DFT results

Calculations on MnFeNi<sub>2</sub> (P4/mmm) (biaxially strained by -3% in the (001) plane) with DFT-PBEsol yield a net spin moment of 0.00 Bohr magnetons per atom. Calculations on Al<sub>2</sub>AsBi (P3m1) with DFT-PBE (remark: doubtful) yield a modulus of rigidity (Hill average) of 23.73 GPa, a Young's modulus E in the Hill approximation of 61.31 GPa, an elastic tensor component C<sub>11</sub> of 80.79 GPa, an elastic tensor component C<sub>12</sub> of 40.83 GPa, an elastic tensor component C<sub>13</sub> of 23.18 GPa and an elastic tensor component C<sub>33</sub> of 105.6 GPa. With DFT-PBE, we obtain for HfMoO<sub>5</sub> (Pmn2<sub>1</sub>) (+2.4% strain along [010], no Poisson relaxation) a m<sub>e</sub>* of 1.21 m₀. With PET-OMat-S+D3(BJ) (machine-learned potential), we obtain for In<sub>3</sub>P<sub>2</sub>As (P3m1) ((0001) in-plane biaxial strain of +1.5%, no out-of-plane cell relaxation) (remark: without LO-TO splitting) a maximum zone-center phonon frequency (no LO-TO splitting) of 310 cm⁻¹.